First-principles data

r2SCAN+rVV10 run on RhSbO4 (I4_1md) finished: net magnetic moment μ = 0.0 μ_B/atom
r2SCAN run on Na2MgBeF6 (Fm-3m) finished: net magnetic moment μ = 0.0 μ_B/atom
r2SCAN run on Li2MnNiP2 (P4/nmm) finished: net magnetic moment μ = 0.0 μ_B/atom
r2SCAN run on ZnThN2 (Pna2_1) finished: net magnetic moment μ = 0.0 μ_B/atom
r2SCAN run on PbHgF8 (P-1) finished: net magnetic moment μ = 0.0 μ_B/atom
HSE06+D3 run on RuO(SeO3) (C2/m) finished: net magnetic moment μ = 0.0 μ_B/atom
r2SCAN run on Na6MnN3 (P63/mcm) finished: net magnetic moment μ = 0.0 μ_B/atom
r2SCAN run on Li4GeO3(O2) (P21) finished: net magnetic moment μ = 0.0 μ_B/atom